Simulation summary

PbGe11Si2 (No. 160) by PBEsol -> density of states within about 0.4 eV of the Fermi energy 0.120 states/eV per atom
Ag4Ga (I-42m) by r2SCAN -> density of states within about 0.2 eV of the Fermi energy 0.412 states/eV per atom
Cd2Pb3Sn3S8 (No. 25), ε_[100] = +1.5%, uniaxial by SevenNet-l3i5 (machine-learned potential) -> strain energy Es 0.823 meV/atom, σ_uniaxial (tensile > 0) 0.710 GPa
Ba2LaSbO6 (No. 148), (0001)-plane biaxial strain: -0.5% by HSE06@PBE -> computed smallest direct gap 5.986 eV
Cu3Ga3Se4Te2 (No. 8) by r²SCAN+D3(BJ) -> density of states within about 0.4 eV of the Fermi energy 0.453 states/eV per atom
SrSbAsO6 (No. 149), shear strain of +4.5% between the [1-100] and [0001] directions by TASK -> computed E_gap 4.82 eV
CaFeIrGe2 (I-4m2), +0.75% biaxial strain in the (100) plane by HISS -> total magnetic moment per atom 0.67 μB per atom
Cu3AgCd2Si2Se4Te4 (No. 5) by r²SCAN+D4 (remark: doubtful: it includes the strain energy of another functional's geometry) -> formation energy per atom -0.31 eV per atom
LaBiIn2O6 (Pmn21) by r2SCAN -> median optical transition energy 7.216 eV
In3S4 (No. 227), ε_[001] = +1%, uniaxial by LDA -> density of states within about 0.4 eV of the Fermi energy 0.332 states/eV per atom
Ag3CuSe2 (No. 155) by r²SCAN-L (remark: doubtful: it includes the strain energy of another functional's geometry) -> formation energy per atom -0.10 eV per atom
BaMnOsO6 (No. 149) by PBEsol -> total magnetic moment per atom 0.33 μB per atom
Ni12InSi3 (P4/mmm) by optB86b-vdW -> density of states within about 0.4 eV of the Fermi energy 0.827 states/eV per atom
Sc3Ti5N8 (R-3m), -2% uniaxial strain along [1-100] by r2SCAN -> density of states within about 0.4 eV of the Fermi energy 0.343 states/eV per atom, strain energy Es 6.117 meV/atom, σ_uniaxial (tensile > 0) -9.366 GPa
GeIBr2 (No. 12) by GW (G0W0 from r²SCAN) -> computed E_gap 4.70 eV
HfSeS4 (P2/m) by HSE06+D3 -> K0 30 GPa
Ti3Co13 (P-6m2) by EAM (force field) -> GH 53.15 GPa, polycrystalline Young's modulus (Hill) 143.6 GPa, elastic stiffness c11 235.4 GPa, elastic stiffness c12 140.6 GPa, elastic stiffness c13 104.7 GPa, elastic stiffness c33 276.2 GPa
Cu2ZnGeTe4 (No. 39) by PBEsol -> atomic volume 26.6 Å^3/atom
Cd4MgBeSe4Te2 (No. 25), at p = 3 GPa by HSE06 -> atomic volume 26.9 Å^3/atom
Xe (No. 194), at p = 6 GPa by HSE06+D3 -> computed smallest direct gap 7.837 eV; vs measured: Xe (fcc, Fm-3m) at ambient pressure: band gap = 9.3 eV
CrV2CN2 (I4/mmm) by PBEsol+SOC (remark: not the ground state) -> computed E_gap 0.00 eV
Co3Ni (No. 139), ε_[110] = -1%, uniaxial by PBEsol -> total magnetic moment per atom 1.39 μB per atom
VPtSe4 (C2/m) by rev-vdW-DF2 -> lattice constant a 12.68 angstrom, lattice parameter b 3.580 angstrom, c-axis length 6.330 angstrom, density 7.489 g/cm3, average nearest-neighbor distance ⟨dNN⟩ 2.520 angstrom, angle β between the conventional lattice vectors a and c 119.8 °
IrCuS4 (No. 65) by LDA -> density of states within about 0.2 eV of the Fermi energy 0.828 states/eV per atom